DFT results

With MACE-MPA-0 (machine-learned potential), we obtain for IrNi3Cu4 [#35] a lowest optical phonon at the zone centre (negative if imaginary) of 93.07 cm⁻¹.
With HISS, we obtain for TaPt2Se3Te3 [#8] (at 4 GPa) a density of states within about 0.2 eV of the Fermi level of 0.383 states/eV per atom.
With HSE06, we obtain for K2Sn4SeS7 [#1] (+1% biaxial strain in the (010) plane) a volume of 31.4 Å³/atom.
Calculations on LaFeSn2 [#63] with MACE-MPA-0 (machine-learned potential) yield a formation energy of -0.38 eV/atom.
With LDA, we obtain for Cs3AuGe4 [#59] an electron effective mass of 1.09 m_e.
Calculations on Pb3Hg2Te5 [#166] with r2SCAN yield a density of states within about 0.2 eV of the Fermi level of 0.179 states/eV per atom.
With r2SCAN+SOC, we obtain for Heusler TiNi2Ga a density of states within about 0.2 eV of the Fermi level of 0.793 states/eV per atom.
Calculations on BaCa2Pb [#63] with AM05 yield a formation energy of -0.43 eV/atom.
With r2SCAN+D3(BJ), we obtain for Al5As2Sb3 [#160] a calculated smallest direct gap of 0.819 eV.
With PBEsol, we obtain for Cs2AuI3Br2 [#2] (remark: doubtful: the gap is so narrow that the bands may be inverted) a hole mass (harmonic mean over directions) of 0.065 m_e.
With HSE06@PBE, we obtain for GaInO3 [#160] a calculated smallest direct gap of 2.154 eV. In experiments on GaInO3 (β-Ga2O3 type, C2/m), the band gap is 3.3 eV (approximate).
Calculations on cesium lead bromide [#38] with LDA yield a formation energy of -1.58 eV/atom.
With rMS-RPBEl, we obtain for GaAl5SbAs5 [#25] a formation energy of -0.43 eV/atom.
Calculations on Co2Ni3Al3 [P4/mmm] with SOGGA yield a density of states within about 0.2 eV of the Fermi level of 1.020 states/eV per atom.
Calculations on TlScF6 [#148] with r2SCAN yield a shear modulus (Hill average) of 18.50 GPa, a Young's modulus (Hill average) of 41.27 GPa, an elastic constant C11 of 34.70 GPa, an elastic constant C12 of -6.02 GPa and an elastic constant C13 of 20.77 GPa.
Calculations on Sr2LaTaO6 [#12] (-3% biaxial strain in the (001) plane, other dimensions held) with PBEsol yield a calculated smallest direct gap of 3.858 eV.